Calculated properties

ωB97X-D3(BJ) run on gaseous Zr(SiMe3)(OMe)3⁺, doublet, cation of: trimethoxo(trimethylsilyl)zirconium finished: Zr-Si internuclear distance = 2.903 Å, center-to-ligand Zr-O separation = 1.895 Å, bond angle ∠(O–Zr–O) = 116 °, smallest angle subtended at zirconium by its oxygen and silicon neighbours = 99 °, widest O–Zr–Si angle = 104 °